H-terminated Si(100)-(2×1) (one H per dimer atom), one impact of a neutral 25 eV H atom, θ_i = 0°, b = 1.92 Å from Si at −1.2 Å and 0.14 Å from Si at −2.5 Å relative to the top, T_slab = 0 K, depth positive below the host's top atom and negative above by r2SCAN molecular dynamics (remark: the pseudopotentials make the closest collision's repulsion too low; one trajectory, not a mean) → potential energy gain after 5.6 fs 3.75 eV, potential energy gain after 6.4 fs 22.72 eV, potential energy gain after 9.3 fs -0.45 eV, potential energy gain after 12.2 fs 1.15 eV, potential energy gain after 15.2 fs 0.86 eV, potential energy gain after 18.3 fs 1.98 eV
α-quartz SiO2(0001), 9.7 geminal silanols/nm², after OH → F exchange of 6.3 per nm², one impact of a neutral 50 eV Ar atom, 0° incidence (along the surface normal), flight line 0.42 Å from F at the top and 1.70 Å from H 0.1 Å beneath the top, slab temperature 0 K, depth = distance below the highest host atom, negative if above by r2SCAN molecular dynamics (remark: the total energy wasn't well conserved; one trajectory, not a mean) → potential energy gain after 0.8 fs -0.01 eV, potential energy gain after 5 fs 0.13 eV, potential energy gain after 9.2 fs 1.91 eV, potential energy gain after 13.5 fs 11.74 eV, potential energy gain after 16.2 fs 17.69 eV, potential energy gain after 20.2 fs 16.01 eV